DFT results

* indium gallium antimonide In₂GaSb₃ [P3m1, no. 156], neutral vacancy on the In sublattice (V_In) (site 1 of 2), 24-site supercell, all Δμ = 0 relative to the elemental phases: DFT (LDA) formation energy 2.17 eV